DFT results

We ran DFT-HSE06 on In5N2PAs2 (space group No. 160) (+0.8% isotropic strain within the (0001) plane) and found that its D(E) averaged from about 0.2 eV below to about 0.2 eV above E_F is 0.064 states/eV per atom, its energy difference ΔE with respect to the unstrained lattice is 1.176 meV per atom and its half-trace of the in-plane stress tensor (compression negative) is 1.071 GPa.
When GeSi2 (space group Imma) (+1% uniaxial strain along [010]) is calculated with DFT (LDA), the calculated energy gap is 0.3 eV.
When Lu2BiSbO6 (space group No. 146) is calculated with DFT-r2SCAN, the enthalpy of formation is -2.5 eV/atom.
We ran optPBE-vdW on HfCo2Cu (space group No. 123) (lattice parameters set to HfRh2Cu values) and found that its lowest optical phonon frequency at Γ (imaginary shown as negative) is 102.4 cm^-1.
We ran DFT (LDA) on SiTe2 (space group I-42d) (remark: doubtful: it relaxed to a cell whose proportions differ from the given one's by over 8%) and found that its elastic stiffness coefficient c33 is 36.40 GPa, its elastic stiffness coefficient c44 is 26.68 GPa, its Poisson's ratio from the Hill-averaged bulk and shear moduli is 0.257, its longitudinal sound velocity v_l (polycrystalline) is 2.433 km s⁻¹, its transverse elastic wave velocity in the polycrystal is 1.391 km s⁻¹ and its Θ_D (elastic) is 146.8 K.
When LiLaTe2 (space group P-3m1) is calculated with DFT-PBEsol, the m_h* (harmonic average over directions) is 0.488 m_0, the Hill-averaged shear modulus G_H is 19.19 GPa, the aggregate Young's modulus Y (VRH) is 47.56 GPa, the elastic stiffness coefficient c11 is 61.03 GPa and the elastic stiffness coefficient c12 is 21.69 GPa.
We ran DFT (LDA) on Ba4Tl3InSb4 (space group Cm) (remark: doubtful: it includes the strain energy of another functional's geometry) and found that its excess enthalpy over a mechanical mixture of P63mc BaTlSb and P63mc BaInSb is 1.091 meV per atom.
We ran OFR2 on Fr3Cs3H2F4 (space group C2/m) (remark: doubtful: it includes the strain energy of another functional's geometry) and found that its enthalpy of formation is -1.8 eV/atom.
When Ba2TiSnO6 (space group No. 225) (at 1.5 GPa) is calculated with MS1, the atomic volume is 13 Å3/atom.
We ran DFT-HSE06 on Ba5Sb4O15 (space group No. 164) and found that its calculated lowest direct band-gap energy E_dir is 0.956 eV.
When ordered GaSe0.5S0.5 (space group No. 160) (+2% isotropic strain within the (0001) plane) is calculated with r2SCAN-L, the calculated lowest direct band-gap energy E_dir is 1.163 eV.
We ran r2SCAN+D3(BJ) on PtPdSe4 (space group No. 2) and found that its atomic volume is 20 Å3/atom.
We ran DFT-r2SCAN on TiNbSnC (space group P-6m2) and found that its bulk resistivity at room temperature is 32 μΩ-cm.
When ordered Ba0.5Ca0.5NbB4 (space group No. 71) is calculated with PBEsol+DMFT, the largest lasting magnetic moment of any d shell in the paramagnetic regime is 0.000 μ_B, the maximum equal-time d-shell moment is 1.667 μ_B and the quasiparticle mass enhancement factor m*/m_b is 1.024.
We ran DFT-r2SCAN on SrAgZnGa (space group No. 160) and found that its D(E) averaged from about 0.2 eV below to about 0.2 eV above E_F is 0.449 states/eV per atom, its mean Fermi speed is 6.098 10⁵ m/s, its direction-averaged Drude plasma frequency is 4.974 eV, its in-plane Drude plasma frequency is 5.734 eV, its product of resistivity and electron mean free path, averaged over directions is 15.67 10⁻¹⁶ Ω m² and its ρλ perpendicular to the c-axis is 12.15 10⁻¹⁶ Ω m².
When CaZn3O4 (space group No. 221) is calculated with DFT-PBEsol, the B_0 is 159 GPa.
When Ba2CaSbBr2Cl (space group P4/mmm) is calculated with DFT-r2SCAN, the ρ is 3.718 g/cc, the mean NN distance is 3.220 Å, the a-axis lattice constant is 6.635 Å, the lattice parameter c is 6.408 Å and the mean Ba-site bond distance (CN = 6) is 3.280 Å.
When Nb (space group Im-3m) (-0.75% uniaxial strain along [001]) is calculated with DFT-r2SCAN, the ρλ perpendicular to the c-axis is 3.979 10⁻¹⁶ Ω m², the ρ_0λ along c is 3.925 10⁻¹⁶ Ω m², the energy difference ΔE with respect to the unstrained lattice is 0.539 meV per atom and the σ_uniaxial (tensile > 0) is -1.184 GPa.
We ran DFT-HSE06 on In2AlGa3As4P2 (space group No. 8) and found that its atomic volume is 24 Å3/atom.
We ran r2SCAN+D3(BJ) on TeS2 (tellurium disulfide) (space group No. 164) (-1.5% isotropic strain within the (0001) plane) and found that its a-axis lattice constant is 3.733 Å, its lattice parameter c is 5.951 Å, its ρ is 4.434 g/cc, its mean NN distance is 2.665 Å, its minimum distance from Te to its nearest neighbors is 2.665 Å and its maximum distance from Te to its first-shell neighbors is 2.665 Å.
We ran DFT-PBEsol on Ag2HgHfSTe3 (space group No. 8) and found that its Θ_D (elastic) is 119.4 K.
When thortveitite-type YDS is calculated with r2SCAN+D3(BJ)-ATM, the enthalpy of formation is -3.5 eV/atom.
We ran DFT-PBEsol on ordered Sr0.5Ca0.5Rh2Sn2 (space group No. 65) and found that its B_0 is 91 GPa.
When ordered CaGa2Se2.5S1.5 (space group No. 1) is calculated with DD-PBE0, the calculated energy gap is 3.2 eV.
When Y2TeSeH2 (space group No. 187) is calculated with DFT (LDA), the m_h* (harmonic average over directions) is 0.169 m_0.
When LaSc5N6 (space group No. 164) is calculated with DFT-HSE06, the calculated lowest direct band-gap energy E_dir is 1.317 eV.
When BaPd2Ag4 (space group I4/mmm) is calculated with SOGGA, the elastic stiffness coefficient c33 is 178.3 GPa, the elastic stiffness coefficient c44 is 31.72 GPa and the Poisson's ratio from the Hill-averaged bulk and shear moduli is 0.356.
When ZrTiTe4 (space group P2/m) (+5.4% shear strain between [010] and [100]) is calculated with r2SCAN+D3(BJ), the lowest optical phonon frequency at Γ (imaginary shown as negative) is 76.81 cm^-1.
When HfAgCu4 (space group F-43m) is calculated with r2SCAN-L, the enthalpy of formation is -0.1 eV/atom.
We ran PET-MAD-S 1.6 (machine-learned potential) on ordered LuTe0.5S0.5 (space group No. 160) and found that its elastic stiffness coefficient c44 is 68.09 GPa, its Poisson's ratio from the Hill-averaged bulk and shear moduli is 0.246, its longitudinal sound velocity v_l (polycrystalline) is 4.062 km s⁻¹, its transverse elastic wave velocity in the polycrystal is 2.358 km s⁻¹ and its Θ_D (elastic) is 273.5 K.
When SnGe4 (space group Imma) (+2.4% biaxial strain in the (100) plane) is calculated with GFN1-xTB (tight binding), the atomic volume is 26 Å3/atom.
We ran PET-MAD-S 1.6 (machine-learned potential) on Sc4AuZn3 (space group No. 123) and found that its B_0 is 82 GPa.